Simulation summary

With r2SCAN+rVV10//rev-vdW-DF2, we obtain for CH2CH* + O* → CH2C* + OH* on Ir(100) (remark: not checked against measurements) a Δ_rE for separately adsorbed species of -0.30 eV.

With r2SCAN+rVV10//rev-vdW-DF2, we obtain for CH2CCH2(a) → CH2CCH(a) + H(a) on the Al-terminated (100) face of NiAl (remark: not checked against measurements) a Δ_rE for separately adsorbed species of -0.18 eV.

Calculations on the etch step (*N)SiF3 + HF(g) → *NH + SiF4(g) (HF breaking the last Si-N back bond, with a neighbouring group of the surface as the proton's relay; once the site has reacted with 2 HF) on a-Si3N4 surface model with 4.3 NH2 sites and 4.3 NH sites per nm² (initial coordination shell of the reacting Si: 3 F at 1.58, 1.58 and 1.58 Å plus 1 N at 1.67 Å, scissile bond 1.67 Å, supercell area 1.16 nm²) with r2SCAN+rVV10 (remark: not checked against measurements; its edge-sharing tetrahedra may be unusually reactive; one patch of a glass that a learned potential made; one site of one small amorphous model; the surface is metastable, as it has a lower form) yield an E(separated products) − E(separated reactants) of 0.04 eV.

With r2SCAN+rVV10, we obtain for the reaction O-Sb(OEt)2* → O-Sb(OH)(OEt)* + CH2=CH2 (alkene elimination; following O-H* + Sb(OEt)3 → O-Sb(OEt)2* + EtOH; the grafted Sb is bonded to one O of the surface) on α-cristobalite SiO2(101) with 4.9 single silanols per nm² (1.63 nm² cell) (remark: not checked against measurements) a reaction energy with products at infinite separation of 1.29 eV, an energy change of reaction to the separated products at the most favorable site identified of 0.88 eV, a reaction energy with products still adsorbed of 0.90 eV and a desorption energy of the volatile product of 0.39 eV.

Calculations on the reaction MoH(Cp)* → Mo(Cp)* + H* on Si-terminated Mo5Si3(110) with rev-vdW-DF2 (remark: this method puts whole depositions too far uphill) yield a Δ_rE for separately adsorbed species of -0.08 eV.

With r2SCAN+rVV10//rev-vdW-DF2, we obtain for the reaction Si3H8* → SiH3SiH2SiH2* + H* on Si-terminated TaSi2(10-12) precovered with 7.9 CH3 per nm² (1.53 nm² cell) (remark: not checked against measurements; the surface itself rearranges; the layer rearranges into a lower form than its reference; an adsorbed state may be short-lived; it may split as it lands; the layer rearranges into a higher form than its reference, and a lower one may exist; the layer has a lower arrangement that the search missed) a Δ_rE for separately adsorbed species of -0.62 eV.

With r2SCAN on r2SCAN+rVV10 geometries, we obtain for the reaction Si-C + CH3OH → Si-OCH3 + H-C of one molecule with one Si-C bond in amorphous SiOCN containing 11 atomic percent hydrogen (modeled as Si40O40N18C10H14) (lowest obtained in a survey of bonds of the same type) (remark: the same calculation in r2SCAN+rVV10 missed its lab check on reaction energies; the glass is a bond-switching model) an energy of the product minus that of the free molecule plus the empty glass of -2.86 eV.

Calculations on dissociative loss of Cl from Al(N(CH3)2)3Cl* to Al(N(CH3)2)3* + Cl* on Al/Cu-terminated η2-CuAl(001), with b < c < a with optB88-vdW//rev-vdW-DF2 (remark: this method puts whole depositions too far uphill) yield a Δ_rE for separately adsorbed species of 0.25 eV.

With rev-vdW-DF2, we obtain for the dissociation step *CC(O)CHC(O)O → *OC(O)CHCO + *C on the (111) facet of Pt (remark: not checked against measurements) a Δ_rE for separately adsorbed species of -0.44 eV.

Calculations on the etch step (*Cl)2(*O)2(*OH)3YCl → the surface without it + YCl3(g) (YCl3 leaving; once the site has reacted with 3 HCl) on clean bixbyite Y2O3(111) surface (computational cell spanning 1.94 nm² in the surface plane) with rev-vdW-DF2//r2SCAN+rVV10 (remark: not checked against measurements; it's only for a move to another site) yield a ΔE_rxn to the adsorbed (pre-desorption) products of 1.43 eV.

Calculations on the reaction Ni(tmeda)(C2H4)Cl* → Ni(tmeda)Cl* + C2H4* on Al-terminated Ni2Al3(10-11) (tmeda: tetramethylethylenediamine) with rev-vdW-DF2 (remark: this method puts whole depositions too far uphill) yield a Δ_rE for separately adsorbed species of -2.11 eV.

With r2SCAN+rVV10, we obtain for the etch step (*Ge)GeF3 + Cl2(g) → *GeCl + GeClF3(g) (Cl2 breaking the last Ge-Ge back bond; once the site has reacted with 2 F2) on Ge(110) with one F on each top Ge atom (simulation cell with a 1.36 nm² cross-section parallel to the surface) (remark: not checked against measurements) an E_rxn, isolated reactants to isolated products of -2.68 eV.

With r2SCAN+rVV10//rev-vdW-DF2, we obtain for CH2C(O)CHC(O)O* + O* → CHC(O)CHC(O)O* + OH* on Rh(100) (remark: not checked against measurements) a Δ_rE for separately adsorbed species of 0.29 eV.

Calculations on the reaction Ti(N(CH3)2)2Cl2* + Si* → Ti(N(CH3)2)2Cl* + SiCl* on Si-terminated C49-TiSi2(021) (axes a < c < b) with RPBE//rev-vdW-DF2 (remark: this method puts whole depositions too far uphill) yield a Δ_rE for separately adsorbed species of -0.39 eV.

With rev-vdW-DF2 on r2SCAN+rVV10 geometries, we obtain for the reaction Al-O + NH3 → Al-NH2 + H-O of one molecule with one Al-O bond in LaAlO3 with an amorphous structure (lowest obtained in a survey of bonds of the same type) (remark: the same calculation in r2SCAN+rVV10 missed its lab check on reaction energies; a learned potential made the glass; the search is unsure in glasses with a metal) an energy of the product minus that of the free molecule plus the empty glass of 0.15 eV.

Calculations on the reaction SiH2Cl2* → SiH2Cl* + Cl* on Si-terminated PtSi(011) (axes b < a < c) precovered with 3.8 CH3 per nm² (1.58 nm² cell) with optB88-vdW//rev-vdW-DF2 (remark: not checked against measurements) yield a Δ_rE for separately adsorbed species of -1.35 eV.

With RPBE//r2SCAN+rVV10, we obtain for the ligand transfer Cl* + Ga(CH3)3 → CH3* + GaCl(CH3)2, which hands CH3 to a top Ni atom (originally bonded to 5 Cl) on (10-14)-oriented NiCl2 surface (simulation cell with a 1.44 nm² cross-section parallel to the surface) (remark: not checked against measurements; its electronic state is in doubt) a ΔE from separated reactants to adsorbed products, prior to desorption of 0.84 eV.

Calculations on the etch step (*Si)2CF2 + HF(g) → (*Si)CHF2 + *SiF (HF breaking the C-Si back bond; once the site has reacted with 1 F2; C in place of the reacting Si atom) on F-Si(100) surface (2×1, 1 F on each dimer atom) (computational cell spanning 1.18 nm² in the surface plane) with RPBE//r2SCAN+rVV10 (remark: not checked against measurements) yield a reaction energy at the most favourable site found (product relative to separated reactants) of -0.69 eV.

With optB88-vdW//rev-vdW-DF2, we obtain for N(CH3)2 transfer from adsorbed Al(N(CH3)2)3 to the Al/Ru-terminated RuAl(110) surface to leave adsorbed Al(N(CH3)2)2 (remark: this method puts whole depositions too far uphill) a Δ_rE for separately adsorbed species of 0.34 eV.

With rev-vdW-DF2, we obtain for the surface reaction CHCC(a) → CH(a) + C2(a) on (Sc,Si)-terminated ScSi(010) in the c < a < b axis convention (remark: not checked against measurements) a Δ_rE for separately adsorbed species of 0.28 eV.

With rev-vdW-DF2, we obtain for the reaction TaCp(NH)* → Ta(NH)* + (Cp)* on N-terminated ε-TaN(10-11) (remark: this method puts whole depositions too far uphill) a Δ_rE for separately adsorbed species of 0.83 eV.

With rev-vdW-DF2 on r2SCAN+rVV10 geometries, we obtain for the reaction Si-O + H2 → Si-H + H-O of one molecule with one Si-O bond in Zn2SiO4 with an amorphous structure (attack on the Si of one SiO4 unit, at a 1.65 Å bond selected for a low-lying product, leaving O shared by 1 Si and 2 Zn at 91° and 111° to that bond) (remark: the same calculation in r2SCAN+rVV10 missed its lab check on reaction energies; a learned potential made the glass; other bonds change too; the search is unsure in glasses with a metal; reducing the cations instead may be far more favourable) an energy of the product minus that of the free molecule plus the empty glass of 0.28 eV.

With r2SCAN+rVV10//rev-vdW-DF2, we obtain for HCl(ad) → Cl(ad) + H(ad) on the Si-terminated CoSi2(111) slab pre-dosed with 5.4 N per nm² (1.12 nm² of surface per periodic cell) (remark: not checked against measurements; the surface itself rearranges; the layer rearranges into a lower form than its reference; an adsorbed state may be short-lived; only a state on top of the layer, and a chemisorbed one may have been missed; may include a further rebuilding of the surface; the layer is metastable) a Δ_rE for separately adsorbed species of -1.23 eV.

With r2SCAN+rVV10//rev-vdW-DF2, we obtain for the reaction Ni(CH3CH(CH3)NCHCHNC(CH3)CH3)(iPr-dad)* → Ni(iPr-dad)* + CH3CH(CH3)NCHCHNC(CH3)CH3* on Ni/Si-terminated NiSi(010) (axes b < a < c) (iPr-dad: 1,4-diisopropyl-1,4-diazabutadiene) (remark: this method puts whole depositions too far uphill; the surface itself rearranges) a Δ_rE for separately adsorbed species of -2.13 eV.

Calculations on the reaction (Cp)* → cyclo[CCHCHCHCH]* + H* on Si-terminated HfSi(210) (axes b < c < a) with optB88-vdW//rev-vdW-DF2 (remark: not checked against measurements) yield a Δ_rE for separately adsorbed species of 0.13 eV.

With optB88-vdW//rev-vdW-DF2, we obtain for Al(CH3)Cl* dissociation to Al(CH3)* + Cl* on the (110) face of Al-terminated D0₂₃ (ZrAl3-type) ZrAl3 (remark: this method puts whole depositions too far uphill) a Δ_rE for separately adsorbed species of -0.01 eV.

With RPBE//rev-vdW-DF2, we obtain for scission of surface-bound Hf(NH2)I into surface-bound HfI and NH2 on the Hf/N termination of HfN(100) (remark: this method puts whole depositions too far uphill) a Δ_rE for separately adsorbed species of 1.34 eV.

Calculations on the reaction Ni(Me-amd)2* → Ni(CH3NC(CH3)NCH2)(Me-amd)* + H* on Ni(111) (Me-amd: N,N'-dimethylacetamidinate) with r2SCAN+rVV10//rev-vdW-DF2 (remark: this method puts whole depositions too far uphill) yield a Δ_rE for separately adsorbed species of -0.15 eV.

Calculations on the etch step *TaOCl2 + *Cl → TaOCl3(g) (the Ta is an adatom, and takes Cl from the terrace) on Cl-covered Ta(110) (3.3 Cl atoms per nm² on the terrace) (simulation cell with a 1.23 nm² cross-section parallel to the surface) with RPBE//r2SCAN+rVV10 (remark: not checked against measurements) yield a ΔE_rxn (to separated products) of 2.31 eV, a ΔE_rxn (to adsorbed products) of 0.63 eV, an energy to desorb the gaseous product of 1.69 eV, an E(adsorbed product, lowest form found) − E(reactant state) of 0.40 eV and a ΔE_des of the volatile product from its most stable adsorbed configuration located of 1.91 eV.

Calculations on the reaction O-H* + Si2Cl6 → O-Si(SiCl3)Cl2* + HCl (first ligand exchange; SiCl3 = trichlorosilyl) on hydroxylated (001) surface of anatase TiO2, bearing 4.7 terminal OH groups per square nanometre (cell cross-section 1.28 nm² parallel to the surface) with r2SCAN+rVV10 (remark: not checked against measurements; other bonds change too) yield an energy of reaction between isolated reactants and isolated products of -0.10 eV, an energy of the adsorbed products relative to the separated reactants, before desorption of -0.18 eV and a desorption energy of the volatile product of 0.08 eV.

Calculations on the reaction CH3* + H* → CH4(g) (recombinative desorption) at neighbouring atoms of two dimers in one row (Ge-CH3 and Sn-H) on otherwise clean Ge(001)-2×1 (2.56 nm² cell) with r2SCAN+rVV10 (remark: not checked against measurements) yield a reaction energy with products at infinite separation of 0.32 eV, a reaction energy with products still adsorbed of 0.34 eV and a desorption energy of the volatile product of -0.02 eV.

With rev-vdW-DF2 on r2SCAN+rVV10 geometries, we obtain for the reaction As-Se + HF → As-F + H-Se of one molecule with one As-Se bond in As2Se3 with an amorphous structure (one site picked for a low-lying product, d(As–Se) = 2.43 Å, ∠As–Se–As = 88°, attacked As bound to 3 Se, leaving Se to 2 As) (remark: the same calculation in r2SCAN+rVV10 missed its lab check on reaction energies; a learned potential made the glass) an energy of the product minus that of the free molecule plus the empty glass of 0.03 eV.